First-principles data

1. Ca4YScN4 (P-3m1): r²SCAN bulk modulus K 59 GPa
2. Sr₂Cd₁₇ (R-3m): r²SCAN avg. imaginary dielectric constant from band-to-band transitions (800–2500 nm) 61.8, mean absorption cross section per unit volume of a small sphere in water at wavelengths from 700 to 1350 nm 2.7 μm² per μm³, mean absorption cross section per unit volume of a small sphere in water at wavelengths from 400 to 700 nm 10.8 μm² per μm³
3. Cu13Mg3Co4Pt3Rh3O26 (R3), temperature: 300, grain: 50: Boltzmann equation in PET-MAD, on a structure that the potential relaxed and DFT didn't directionally averaged lattice contribution to the thermal conductivity at 300 K (MLFF + BTE) 15.87 W/m-K, κph at 300 K along the most thermally conductive direction, from the BTE using a machine learning potential (MLP) 18.08 W/m-K, smallest principal value of the MLIP-based BTE lattice thermal conductivity tensor at 300 K 14.76 W/m-K, ratio of maximum to minimum directional lattice thermal conductivity at 300 K from the Boltzmann transport equation with a machine learning interatomic potential 1.23, mean phonon thermal conductivity κph at 300 K for isotopically pure material (Boltzmann transport, machine-learned force field) 16.15 W/m-K, MLIP-predicted mean relative line width of the phonon modes at 300 K from the Peierls-Boltzmann equation 1.28 %
4. beta-GaO(OH) (Pmn21): HSE06 with spin-orbit coupling where it matters electron effective mass m* 0.32 m_0
5. NaGaTe₂ (Pmc2₁): r²SCAN static εr 8
6. Tc₂CuIn₈ (P4/mmm): r²SCAN maximum local magnetic moment 0.55 μ_B, saturation magnetization 0.04 T, absolute DOS spin polarization at EF 30 %, energy of the lowest non-ferromagnetic order relative to the ferromagnetic state 20 meV per magnetic atom
7. W2Si3O12 (Pbcn): r²SCAN modulus of elasticity in shear 58 GPa, E-modulus 147 GPa
8. In2GeAs (P-4m2): G0W0 from r2SCAN G0W0 electron lifetime at 2 eV 17.3 fs, inelastic mean free path (IMFP) of 2 eV electrons from G₀W₀ 11.0 nm, inelastic mean free path (IMFP) of 5 eV electrons from G₀W₀ 1.8 nm, quasihole lifetime at 2 eV from one-shot GW 3.1 fs, G0W0 hole inelastic mean free path at 2 eV 1.6 nm